Computed values

## sapphire (Al2O3), (Zr_{Al} + Zr_{Al}) complex, q = -2
r2SCAN results
average net Bader charge of 2 oxygen atoms at a distance of 3.3 Å from the defect centre: -1.64 e
average net Bader charge of 2 aluminum atoms at a distance of 3.7 Å from the defect centre: 2.51 e